Calculated properties

PBE0-D3(BJ)//ωB97X-D3(BJ) predicts that gaseous SnMe3(CH2Ph) (name: (benzyl)trimethyltin) (remark: not checked against measurements) has a vertical ionization energy of 7.84 eV and an IP_ad of 7.32 eV.
CCSD(T)//ωB97X-D3(BJ) predicts that gaseous FeCl3 (name: iron trichloride) (remark: not checked against measurements) has a vertical ionization energy of 11.56 eV, an electron affinity at the fixed neutral geometry of 3.83 eV, an adiabatic electron affinity of 4.02 eV and an anion VDE of 4.34 eV.
PBE0-D3(BJ)//ωB97X-D3(BJ) gives gaseous Sn(O)Me (name: methyloxotin) (remark: not checked against measurements) a vertical ionization energy of 8.84 eV, an IE_ad (rearranged cation structure) of 5.40 eV, an electron affinity at the fixed neutral geometry of 1.99 eV, an adiabatic electron affinity of 2.09 eV and an anion VDE of 2.10 eV.
r²SCAN-D4//ωB97X-D3(BJ) gives gaseous As(OEt)3 (name: triethoxyarsine) (remark: not checked against measurements) a vertical ionization energy of 8.87 eV and an IP_ad of 8.38 eV.